DFT results

LuAlN₂ (space group R-3m) by HSEsol -> net magnetic moment 0.00 μB/atom
AgInOCl2 (space group Pmmn) by r²SCAN -> net magnetic moment 0.00 μB/atom
CsTa(AsO₄)₂ (space group C2/m) by r²SCAN -> net magnetic moment 0.00 μB/atom
Sr₂SnTe₃ (space group Imm2) by r²SCAN+rVV10 -> net magnetic moment 0.00 μB/atom
BeCrO₄ (space group F-43m) by r²SCAN+U -> net magnetic moment 0.00 μB/atom
Ti₄TaNb₅ (space group P4/mmm) by PBE -> net magnetic moment 0.00 μB/atom
LiMnPO₄ (space group Cc) by r²SCAN+U -> net magnetic moment 0.00 μB/atom
RbCuZrS₃ (space group P2₁/m) by r²SCAN+rVV10 -> net magnetic moment 0.00 μB/atom
CuHgO₂ (space group C2/m) by r²SCAN+rVV10 -> net magnetic moment 0.00 μB/atom
WTcCl6 (space group C2/m) by r²SCAN+U+rVV10 -> net magnetic moment 0.00 μB/atom
FeMo(SO₄)₃ (space group R-3) by r²SCAN -> net magnetic moment 0.12 μB/atom
NaFe₁₁O₁₆ (space group Cm) by r²SCAN+U -> net magnetic moment 0.18 μB/atom
UNiRuSi₂ (space group P4/nmm) by r²SCAN -> net magnetic moment 0.00 μB/atom
LiCo₂BO₄ (space group I-42m) by r²SCAN -> net magnetic moment 0.00 μB/atom
MnNi₆Ge (space group Fm-3m) by r²SCAN+rVV10 -> net magnetic moment 0.79 μB/atom
MnFeOF₄ (space group C2/c) by r²SCAN+U -> net magnetic moment 0.14 μB/atom
SrYPt2 (space group Cmcm) by PBE -> net magnetic moment 0.00 μB/atom
SeIBr (space group R3) by r²SCAN+D4 -> net magnetic moment 0.00 μB/atom
SrLaTcN₄ (space group P2₁) by r²SCAN+rVV10 -> net magnetic moment 0.00 μB/atom
NaNb₃O₆ (space group P6₃22) by r²SCAN -> net magnetic moment 0.00 μB/atom
BaBi4Te4Se3 (space group P-3m1) by optB86b-vdW -> net magnetic moment 0.00 μB/atom
NaCrCl₃ (space group Pnma) by r²SCAN+rVV10 -> net magnetic moment 0.80 μB/atom
ZrFePo (space group F-43m) by r²SCAN -> net magnetic moment 0.00 μB/atom
LaPd₂Ga (space group Pnma) by r²SCAN -> net magnetic moment 0.00 μB/atom
Te₈IBr (space group P1) by rev-vdW-DF2 -> net magnetic moment 0.00 μB/atom
CaEuSc₂O₅ (space group Cmcm) by r²SCAN -> net magnetic moment 0.00 μB/atom
Pb₃FeO₄(OH) (space group P6₃) by r²SCAN+U -> net magnetic moment 0.00 μB/atom
Be3RhN3 (space group P63/mmc) by r²SCAN -> net magnetic moment 0.00 μB/atom
K₂RuCl₆ (space group Fm-3m) by PBE -> net magnetic moment 0.22 μB/atom
RbPd3As2 (space group C2/m) by r²SCAN -> net magnetic moment 0.00 μB/atom
LuCo₅ (space group P6/mmm) by r²SCAN -> net magnetic moment 1.33 μB/atom
C₅H₃NCl₄ (space group P1) by r²SCAN+D4 -> net magnetic moment 0.00 μB/atom